Simulation summary

When lanarkite (monobasic lead sulfate) is calculated with HSE06, the calculated VBM–CBM gap is 4.30 eV. We ran r²SCAN+rVV10 on Tl2SeCl2F4 (space group I4/mmm) and found that its calculated VBM–CBM gap is 2.88 eV. When IrSbTe (space group Pca21) is calculated with HSE06, the calculated VBM–CBM gap is 1.05 eV. We ran r²SCAN on MgPtGa2 (space group Cmcm) and found that its calculated VBM–CBM gap is 0.00 eV. We ran HSE06 on ZnBe2MoN4 (space group Pmn21) and found that its calculated VBM–CBM gap is 3.55 eV. When TaMoCN (space group Pmm2) is calculated with r²SCAN+rVV10, the calculated VBM–CBM gap is 0.00 eV. As measured, TaOs (phase not stated) has a band gap of 0 eV (a metal, no gap). We ran PBE on TaOs (space group P4/nmm) and found that its calculated VBM–CBM gap is 0.00 eV. When Co3Rh5 (space group P4/mmm) is calculated with r²SCAN, the calculated VBM–CBM gap is 0.00 eV. When K3P (space group P63/mmc) is calculated with HSE06, the calculated VBM–CBM gap is 0.83 eV. When Ti2Mo3As4 (space group C2/m) is calculated with r²SCAN, the calculated VBM–CBM gap is 0.00 eV. When Sr2(NO3)(OH)3 (space group P-62m) is calculated with HSE06, the calculated VBM–CBM gap is 4.97 eV. We ran HSE06 on BiGaO3 (space group Cm) and found that its calculated VBM–CBM gap is 3.18 eV. When Hg7Al2Cl8 (space group P-1) is calculated with r²SCAN+D4, the calculated VBM–CBM gap is 0.41 eV. In the lab, As2S3 (monoclinic, P21/c) shows a band gap of 2.6 eV. When arsenic(III) sulfide (space group P63cm) is calculated with evGW0, the calculated VBM–CBM gap is 2.25 eV. When Rb3Au3Bi2 (space group R-3m) is calculated with HSE06, the calculated VBM–CBM gap is 1.45 eV. We ran HSE06 on cubic perovskite thallium cadmium chloride and found that its calculated VBM–CBM gap is 3.31 eV. When Fe2AuF3 (space group C2) is calculated with r²SCAN+U, the calculated VBM–CBM gap is 1.88 eV. When Tl2Cd3PoTe3 (space group P21/m) is calculated with HSE06, the calculated VBM–CBM gap is 0.90 eV. When NaV3Se4 (space group C2/m) is calculated with r²SCAN+rVV10, the calculated VBM–CBM gap is 0.00 eV. When PrYS3 (space group R32) is calculated with HSE06 (remark: 4f levels left out), the calculated VBM–CBM gap is 3.30 eV. When SrSbSe2F (space group P4/nmm) is calculated with rev-vdW-DF2, the calculated VBM–CBM gap is 0.00 eV. We ran HSE06 on Sb2TeSe2 (space group P21/m) and found that its calculated VBM–CBM gap is 0.59 eV. When NaLiCu2O4 (space group Cm) is calculated with HSE06, the calculated VBM–CBM gap is 2.05 eV. We ran r²SCAN+rVV10 on RaPtF6 (space group R-3m) and found that its calculated VBM–CBM gap is 3.15 eV. We ran r²SCAN+U on FeO(OH) (space group Cc) and found that its calculated VBM–CBM gap is 3.27 eV. We ran PBE on NbFeB (space group P-62m) and found that its calculated VBM–CBM gap is 0.00 eV. When SrCaAl (space group Pnma) is calculated with r²SCAN, the calculated VBM–CBM gap is 0.00 eV. We ran HSE06 on KNa2Zn3Sb3 (space group P-6m2) and found that its calculated VBM–CBM gap is 1.40 eV. When strontium orthosilicate (space group P-3m1) is calculated with DD-r²SCANH with spin-orbit coupling, the calculated VBM–CBM gap is 7.46 eV. When Rb2KMoF6 (space group Fm-3m) is calculated with HSE06, the calculated VBM–CBM gap is 3.76 eV. When Eu2IrPt (space group Amm2) is calculated with r²SCAN, the calculated VBM–CBM gap is 0.00 eV. When Ar4CsKTe (space group R3m) is calculated with HSE06, the calculated VBM–CBM gap is 2.30 eV.